Calculated properties

Compound & Symmetry & Case & Functional & Remark & Result \\
\hline
Pt$_{2}$Fe$_{3}$ & - & slab cut parallel to the (001) plane, about 9 Å thick ({100} on the underlying cubic axes), with Ru for the outermost Fe & DFT-PBEsol & - & workfunction 5.3 eV \\
InPt$_{8}$ & I4/mmm & (100) surface, 4.2 Å film & r²SCAN+SOC & - & workfunction 5.2 eV \\
Mn$_{3}$Cs$_{2}$Se$_{4}$ & Ibam & Bi$_{\mathrm{Mn}}$ defect (site 1 of 2), 1 in 12 & DFT-PBEsol & not the ground state; doubtful: it relaxed to a cell whose proportions differ from the given one's by over 8% & substitution energy 0.7 eV \\
CaMgSc4O8 & R3m & Ag substituting for Ca, 1 in 4 & evGW0@r²SCAN & - & computed max. energy gap near E$_{F}$ 2.724 eV; computed ε(lowest unoccupied) − ε(highest occupied) 2.619 eV \\
Cs2AgAuTe2 & P-6m2 & (11-20) surface, 7.1 Å film & DFT (LDA) & - & computed energy band gap 1.5 eV \\
AlCrTi$_{4}$C$_{2}$ & P-6m2 & - & DFT-PBEsol & - & E$_{f}$ -0.5 eV/atom \\
Co$_{2}$NbMg & P4/mmm & (110) surface, 8.6 Å film & mBEEF & doubtful & workfunction 4.3 eV \\
GaScMg & P-62m & (10-10) surface, 6.0 Å film & DFT-PBEsol & - & γ$_{surf}$ 1.5 J m⁻² \\
SrNiGe3 & I4mm & neutral Sr vacancy, 25-atom cell & DFT-r2SCAN & - & mean radial displacement of the defect's first coordination shell (positive outward) -0.066 Å; maximum host-atom displacement 0.133 Å \\
AlSBr & C2/m & Cd$_{\mathrm{Al}}$ defect, 1 in 12 & DFT-r2SCAN & doubtful: it includes the strain energy of another functional's geometry & substitution energy 2.9 eV \\
GaAl$_{3}$C$_{3}$ & Pm & - & PBEsol+D3(BJ) & doubtful: it includes the strain energy of another functional's geometry & mixing energy relative to Al$_{4}$C$_{3}$ and Ga$_{4}$C$_{3}$ in the R-3m structure 4.525 meV atom⁻¹ \\
Sn$_{3}$Pt$_{2}$ & P6$_{3}$/mmc & Sc$_{\mathrm{Sn}}$ defect (10-fold site), 4.17% Sc & DFT-r2SCAN & - & unit-cell edge length a 4.367 Å; lattice constant c 13.04 Å; mean distance between the dopant and its 10 nearest neighbours 3.025 Å; ΔV/V (per-atom volumes) -0.257 % \\